## Sc2HfFe9 (R-3m)
r2SCAN results
average Bader charge of Sc: 1.44 e
average Bader charge of Hf: 1.56 e
average Bader charge of Fe: -0.49 e

## Ca2MoF8 (C2/m)
r2SCAN+U results
average spin moment per Mo atom including induced moments: 2 μ_B

## Y2RuAu (P4/mmm)
r2SCAN results
remark: metallic, and in good metals electrons carry most of the heat
Pugh's ratio B/G: 2.65
longitudinal sound velocity: 4.11 km/s
transverse sound velocity: 2.06 km/s
Debye sound velocity v_D: 2.31 km/s
Debye temperature θ_D: 248 K
minimum phonon thermal conductivity: 0.60 W/m·K

## La5RhIr2 (Cmcm)
r2SCAN results
ρλ product along the least favorable axis: 124 ×10⁻¹⁶ Ω m²

## Bi2MnPtO8 (Cmmm)
r2SCAN results
net spin moment: 0.00 Bohr magnetons per atom

## Zr4Ti2In3N3 (C2/c)
r2SCAN results
In 5p electron count per atom (filled states): 2.2
band center ε_5p − E_F of occupied In states: -2.96 eV
N 2p electron count per atom (filled states): 4.1
band center ε_2p − E_F of occupied N states: -5.48 eV

## Ti6CTe (R-3m)
r2SCAN results
atomic volume: 16.4 Å3/atom

## Au4ZnIn2Sn3 (P3m1)
r2SCAN results
spectral width of the hyperbolic regime: 0.00 eV
mean imaginary part of the interband dielectric function from 800 to 2500 nm: 53

## Y2AgO2 (I4/mmm)
r2SCAN results
N_4d(E_F) of Ag in states/(eV·Ag atom): 0.015
N_4d(E_F) of Y in states/(eV·Y atom): 0.25
N_2p(E_F) of O in states/(eV·O atom): 0.018

## Pb2CuNpS5 (Cmc21)
HSE06 results
calculated direct band gap: 0.86 eV

## La2GeS5 (P2_1/c)
r2SCAN+rVV10 shifted to the HSE06 gap results
refractive index extrapolated to infinite wavelength: 2.46
electronic dielectric constant: 6.04
n(589 nm): 2.61
double refraction at long wavelengths: 0.066
optical anisotropy Δn (589 nm): 0.085
constringence: 12

## MoRhPt3 (Cm)
r2SCAN results
formation energy from the elements: -0.24 eV per atom